Simulation summary

r2SCAN+rVV10 gives Ga2 Mg2 Se5 (space group P-3m1) a magnitude of e²qQ/h at the Ga site of 25.7 MHz and a highest ν_NQR(Ga) of 12.8 MHz.